Simulation summary

clean Cu(111), ordered monolayer of C6H6O (R-OH → RO* + ½ H2, R = phenyl), coverage 5.21 molecules nm⁻², 2 per surface cell by BEEF-vdW on rev-vdW-DF2 geometries (remark: this kind of calculation missed its lab check; such changes were mostly too negative) -> WF shift vs. uncoated substrate -0.82 eV
gas-phase dissociative ionization e⁻ + disilazane → SiH3NHSiH2⁺ + H + 2 e⁻ by ωB97M-V//ωB97X-D3(BJ) (remark: not checked against measurements) -> E_th (thermochemical, 0 K) 10.40 eV
cubic boron nitride, B-on-N antisite, most stable geometry for each charge state by HSE06 (remark: not checked against measurements) -> formation energy relative to the unstrained crystal at -1.5% hydrostatic volume strain, charge -2, Fermi energy at the valence band edge 211 meV, formation energy relative to the unstrained crystal at +1.5% hydrostatic volume strain, charge -2, Fermi energy at the valence band edge -212 meV, ΔE_f at -2% biaxial strain in the (001) plane, lowest-energy defect orientation, q = -2, E_F = E_VBM 221 meV, ΔE_f at +2% biaxial strain in the (001) plane, lowest-energy defect orientation, q = -2, E_F = E_VBM -813 meV, ΔE_form (-1% strain, uniaxial stress ∥ [110], q = -2, E_F at VBM, most stable orientation) 4 meV, ΔE_form (+1% strain, uniaxial stress ∥ [110], q = -2, E_F at VBM, most stable orientation) -207 meV
AlMe2Cl adsorbed on β-Si3N4(0001) with 6.0 F and 6.0 NH per nm², molecular adsorption, coverage 0.67 nm⁻² by rev-vdW-DF2//r2SCAN+rVV10 (remark: not checked against measurements) -> E_ads (vs. ½ [AlMe2Cl]2) -0.11 eV
reaction CF3C(O)2CHC(CF3)O* → hfac* + O* on Ru(0001), hfac: hexafluoroacetylacetonate by optB88-vdW//rev-vdW-DF2 (remark: the same calculation in rev-vdW-DF2 missed its lab check) -> activation energy from the adsorbed reactant 0.25 eV
COH adspecies on the Al termination of Al3Ti(110) by rev-vdW-DF2 (remark: this method missed its lab check) -> formation energy relative to CH4(g), H2O(g) and H2(g) 2.12 eV
c-elemental silicon, F interstitial neighboring a substitutional Se atom, net charge 0, C1 with pseudo-Cs symmetry by RPBE at r2SCAN's lattice -> d(F–Si) at the defect (64-atom host supercell, 1 k-point) 1.644 Å
clean Mo(110), reaction [C6H17N2Si]* + Mo(NtBu)2(NMe2)2 → NMe2* + [C6H17N2Si]Mo(NtBu)2(NMe2)* (Mo(NtBu)2(NMe2)2 = bis(tert-butylimido)bis(dimethylamido)molybdenum) at a full inhibitor layer of bis(dimethylamino)dimethylsilane (bound by SiMe2(NMe2)2 → SiC6H17N2* + ½ H2; 2.0 per nm²), in-plane cell area 1.54 nm², pressure of the gas 10 Pa by transition-state theory on r2SCAN+rVV10 (remark: not checked against measurements; a higher saddle may lie on the way; from a constrained structure, not a true saddle; with estimated vibrations) -> log10 of net reaction events per site per second at 150 °C, disregarding competing reactions -35.6, log10 of net reaction events per site per second at 250 °C, disregarding competing reactions -30.0, log10 of net reaction events per site per second at 350 °C, disregarding competing reactions -26.4
reaction RhCl(CO)2(g) + 4/3 Al(CH3)3(g) → RhAl(s) + 1/3 AlCl3(g) + 2 CO(g) + 4 CH3(g) by rev-vdW-DF2 (remark: this method missed its lab check, putting depositions too far uphill) -> ΔE_el for the reaction 4.49 eV, ΔG_rxn (200 °C, each gas at 1 bar) 1.69 eV, ΔG_rxn (300 °C, each gas at 1 bar) 1.19 eV, ΔG_rxn (400 °C, each gas at 1 bar) 0.70 eV
4H-SiC(0001), with one H on each top Si atom, tetrakis(dimethylamido)hafnium adsorbed, 0.98 nm² cell by transition-state theory on optB88-vdW//r2SCAN+rVV10 (remark: not checked against measurements; on the hexagonally stacked one of this polytype's two terraces) -> log10 k_des (k_des in s⁻¹) for desorption of the intact molecule at 150 °C 10.4, log10 k_des (k_des in s⁻¹) for desorption of the intact molecule at 250 °C 12.1
the gas-phase dissociative ionization e⁻ + SiCl(OH)2 → SiCl(OH)⁺ + OH + 2 e⁻ by ωB97M-V//ωB97X-D3(BJ) (remark: not checked against measurements) -> E_th (thermochemical, 0 K) 12.70 eV
Si0.5Ge0.5(100)-(2×1), with one H on each dimer atom, recoil ejection of SiH from the surface, kick 25° from the outward normal at a random open azimuth to the group SiH as a whole, which has 3 Si-Ge bonds to the surface and whose Si lies 1.47 Å below the highest atom, 1.22 nm² cell at 0 K by r2SCAN+rVV10 on r2SCAN geometries (remark: not checked against measurements) -> frozen-geometry removal energy E_rem of neutral SiH 6.67 eV
amorphous In-Ga-O with In:Ga = 3:1, In atom (bonded to 5 O; 3.21 Å from the defect) at an O vacancy (charge +2; the missing O was bonded to 4 In; nearest metals In at 2.4 Å, In at 2.5 Å, In at 2.6 Å, In at 3.1 Å and In at 3.2 Å) by LAK on r2SCAN geometries (remark: such values missed their lab check, which had only other elements; a learned potential made the glass; includes a lasting rearrangement of the glass) -> QCC C_Q for In-115 171 MHz
In–Lu pair (neutral atoms, isolated), lowest electronic state found, head-on collision, vs. center-of-mass energy by scalar-relativistic r2SCAN (remark: not checked against measurements) -> classical turning point at 1 eV 2.201 Å, classical turning point at 3 eV 2.060 Å, classical turning point at 10 eV 1.806 Å, classical turning point at 30 eV 1.526 Å, classical turning point at 100 eV 1.221 Å, classical turning point at 300 eV 0.965 Å
a-TiO2 (4.1 OH/nm²), reaction O-H* + SiMe3(NMe2) → O-SiMe3* + HNMe2 (SiMe3(NMe2) = (dimethylamino)trimethylsilane), slab cell with a surface area of 1.46 nm² by rev-vdW-DF2//r2SCAN+rVV10 (remark: not checked against measurements; one patch of a glass that a learned potential made) -> E(adsorbed products) − E(separated reactants) -1.46 eV, ΔE_r for non-interacting reactants going to non-interacting products -1.14 eV, by-product desorption energy 0.32 eV
decomposition of adsorbed Al(acac)(CH3CH(CH2)CH3)2 to adsorbed Al(CH3CH(CH2)CH3)2 and adsorbed acetylacetonate on the Al/Ir-terminated (110) surface of IrAl, acac: acetylacetonate by rev-vdW-DF2 (remark: this method puts whole depositions too far uphill) -> ΔE of reaction with adsorbates at infinite separation 0.17 eV
a-SiO2 (4.1 OH/nm²), tricarbonyl(2,3-dimethylbutadiene)ruthenium adsorbed on a full inhibitor layer of bis(dimethylamino)dimethylsilane (bound by SiMe2(NMe2)2 + H* → SiC4H12N* + C2H7N; 2.1 per nm²), less one molecule per cell,, slab cell with a surface area of 1.45 nm² by HSE06-D3(BJ)//r2SCAN+rVV10 (remark: not checked against measurements; one patch of a glass that a learned potential made; the reference layer relaxed to a lower form; the slab has a lower form) -> energy of molecular adsorption, with negative values meaning bound -0.71 eV
SiO2 on Si0.75Ge0.25(001) strained to Si, Si atom (bonded to 1 H at 1.47 Å and 3 O at 1.61 to 1.64 Å; 3.6 Å into the amorphous SiO2 from the interface) in a stack by PBEsol ΔSCF on HSE06 geometries (remark: atoms' shifts narrowly missed their lab check; one small model of the interface; the alloy is an ordered stand-in; the frozen core made Si's shifts 12% too large in test molecules; includes this model's interface dipole) -> Si 2p chemical shift from the average binding energy in the bulk-like region of the Si0.75Ge0.25 3.39 eV, initial-state contribution to the Si 2p core-level shift relative to the mean line inside the Si0.75Ge0.25 1.08 eV, final-state term of ΔE_B(Si 2p) relative to the mean line in the Si0.75Ge0.25 interior 2.31 eV
non-crystalline SiCN hydrogenated to 21 at.% H (cell formula Si46N32C26H28), reaction Si-C + HF → Si-F + H-C of one molecule with one Si-C bond, at one 1.91 Å bond picked for a low product, with the attacked Si bonded to 2 N and 2 C, and the leaving C to 1 H and 3 Si at angles of 84°, 114° and 122° to the bond, in the product by r2SCAN+rVV10 (remark: the glass is a bond-switching model) -> Si–C distance (attacked atom to leaving atom) 3.23 Å, distance of the molecule's fluorine atom from the attacked silicon atom 1.63 Å, distance between the F of the molecule and the transferred H 2.06 Å, distance d(C–H) between the leaving and transferred atoms 1.08 Å
LaPt4Ge12 [Im-3], r2SCAN structure by LAK + Boltzmann transport with a constant mean free path (remark: not checked against measurements) -> transverse ordinary magnetoresistance Δρ/ρ_0 (three-axis mean, B × mean free path = 100 T·nm) 5.9 %, transverse ordinary magnetoresistance Δρ/ρ_0 (three-axis mean, B × mean free path = 1000 T·nm) 120 %, orbital Δρ/ρ (B ∥ I, three-axis average, Bℓ = 100 T nm) 3.2 %, orbital Δρ/ρ (B ∥ I, three-axis average, Bℓ = 1000 T nm) 41 %
H2O2 adsorbed on the Rh (111) facet by optB88-vdW//rev-vdW-DF2 (remark: the same calculation in rev-vdW-DF2 missed its lab check on binding energies; some starts fell apart, so it may be short-lived) -> harmonic Gibbs free energy of adsorption at 10 Pa and 200 °C 0.44 eV, harmonic Gibbs free energy of adsorption at 10 Pa and 300 °C 0.66 eV, harmonic Gibbs free energy of adsorption at 10 Pa and 400 °C 0.88 eV
gas-phase ion-pair formation e⁻ + c-C4H6F2 → C4H5F2⁺ (SMILES FC1(F)[CH]CC1) (rearranged) + H⁻ + e⁻, parent molecule: 1,1-difluorocyclobutane by CCSD(T)//ωB97X-D3(BJ) (remark: not checked against measurements) -> E_th (thermochemical, 0 K) 10.77 eV
melt-quenched amorphous InGaZnO4 (quench rate 3 K/ps), O atom (bonded to 3 In and 1 Ga; 3.76 Å from the defect) at an O vacancy (charge 0; the missing O was bonded to 2 In and 1 Ga; nearest metals Ga at 1.5 Å, In at 1.8 Å, In at 2.4 Å, Zn at 3.2 Å and Zn at 3.2 Å) by r2SCAN (remark: not checked against measurements; a learned potential made the glass; with the core hole its sign may differ) -> O 1s binding energy shift in the initial-state approximation, relative to the O mean in the pristine film 0.81 eV, O 1s binding energy shift in the initial-state approximation, relative to the same atom without the defect -0.04 eV
gas-phase dissociative ionization e⁻ + SiMe2(CF3) → SiMe(CF3)⁺ + CH3 + 2 e⁻ by ωB97M-V//ωB97X-D3(BJ) (remark: not checked against measurements) -> E_th (thermochemical, 0 K) 11.48 eV
hydroxylated α-Al2O3(0001), with 5.1 terminal OH and 5.1 bridging OH per nm², etch step *Al + *OH + HF(g) → *Al-F + H2O(g) (HF turning OH into H2O), 1.37 nm² cell by r2SCAN+rVV10 -> Al-F separation at the saddle point (bond formed in the reaction) 2.44 Å, O-H separation at the saddle point (bond formed in the reaction) 1.11 Å, fluorine-hydrogen distance in the transition-state geometry, for the bond that breaks 1.25 Å, oxygen-aluminum distance in the transition-state geometry, for the bond that breaks 1.83 Å, minimum possible magnitude of the TS imaginary frequency 239 cm^-1
reaction Ir(Cp)* + H* → Ir* + CpH* on Ir(111) by r2SCAN+rVV10//rev-vdW-DF2 (remark: this method puts whole depositions too far uphill) -> ΔE of reaction with adsorbates at infinite separation 1.04 eV
aqueous-phase acid hydrolysis by H3O⁺ of the Si–O linkage in tin silicate modeled as the cluster Si(OH)3-OSn(OH)3, explicit solvation by 3 further H2O, 1 mol dm⁻³ etchant, by an associative mechanism by ωB97M-V/C-PCM//B3LYP-D4 (remark: this method missed its lab check; includes the metal's uptake of water; the metal may hold too few waters; forms with a further bridge, which can be much lower, were left out) -> G_rel of the reactant complex (RC) at 25 °C, with the infinitely separated reactants set to zero -55.2 kJ mol⁻¹, ΔG‡(TS1) vs. separated reactants (Si–O formation, 25 °C) 11.0 kJ mol⁻¹, G(first intermediate, adduct) − G(separated reactants) at 25 °C 9.6 kJ mol⁻¹, Gibbs energy ΔG of transition state 2 (transfer of hydrogen) relative to the infinitely separated reactants at 25 °C 15.8 kJ mol⁻¹, G(INT2, adduct) − G(separated reactants) at 25 °C 0.7 kJ mol⁻¹, G(TS3, Si-O breaking) − ΣG(isolated reactants) at 25 °C 6.3 kJ mol⁻¹
wurtzite Al0.75Sc0.25N doped with 8.33% B on the cation sites, (0001) film, ε_xx = ε_yy = -3%, single SQS cell (Al32Sc12B4N48), single ferroelectric domain by PBEsol (remark: not checked against measurements) -> piezoelectric constant e33 1.60 C/m², piezoelectric constant e31 -0.63 C/m², piezoelectric constant e15 -0.54 C/m², effective piezoelectric stress coefficient e31,f of a clamped film -1.31 C/m²
the reaction MoOI* → MoO* + I* on Si-terminated hexagonal MoSi2(10-11) by RPBE//rev-vdW-DF2 -> activation energy from the adsorbed reactant 0.80 eV
SiO2 film on the Si(001) substrate, Si atom (bonded to 1 O at 1.64 Å and 3 Si at 2.40 to 2.58 Å; 1.3 Å from the defect's centre; 0.6 Å into the Si from the interface) at an O vacancy (charge 0; 0.3 Å into the Si from the interface) in a stack by HSE06 ΔSCF (remark: atoms' shifts narrowly missed their lab check; one small model of the interface; the frozen core made Si's shifts 12% too large in test molecules) -> Si 2p XPS chemical shift from the mean binding energy inside the defect-free silicon 1.18 eV
columbium (Nb) [Im-3m], free-standing 0.45 nm diameter [110] nanowire, 4 atoms per unit cell, T = 300 K, transport along the wire axis by PBEsol + non-self-consistent spin-orbit coupling on rescaled r2SCAN geometries (remark: not checked against measurements; the k-mesh may miscount a channel; run without spin, though it may be magnetic) -> ballistic conductance 5.77 G₀, ballistic conductance per unit area 2.93 ×10¹⁵ S/m², conductance per unit cross section relative to bulk in the ballistic limit 1.53, conductivity normalised by its bulk value at the same constant τ 1.32
copper dialuminide (CuAl2) [I4/mcm], free-standing 0.57 nm thick (110) film, 5-layer slab, Al-terminated on both sides, outermost Al–Al interlayer spacing 1.35 Å before relaxation, ordered F adlayer on the top surface at 4.9 atoms/nm², transport along [001] at 300 K by PBEsol on rescaled r2SCAN geometries (remark: not checked against measurements) -> ballistic conductance per width G/W at -0.2 eV relative to the Fermi level 3.48 G₀/nm, ballistic conductance per width G/W at -0.1 eV relative to the Fermi level 4.17 G₀/nm, ballistic conductance per width G/W at +0.1 eV relative to the Fermi level 4.71 G₀/nm, ballistic conductance per width G/W at +0.2 eV relative to the Fermi level 3.76 G₀/nm